Computed values

We ran ωB97X-D3(BJ) on the reactant complex of the gas-phase ligand exchange Nb(C2H5)F4 + Zn(C2H5)2 → Nb(C2H5)2F3 + Zn(C2H5)F (singlet) and found that its Zn-F bond distance (bond that forms during the reaction) is 2.54 Å and its Zn-F Mayer bond order (bond formed by the reaction) is 0.05.